Ba₃Lu₄O₉ in No. 155, [112̄0], [11̄00] shear strain component = +5.4% by r²SCAN => strain energy 9.136 meV atom⁻¹, shearing stress 3.351 GPa
TaVIr₂ in No. 119 by RPA@r2SCAN => formation energy per atom -0.5 eV atom⁻¹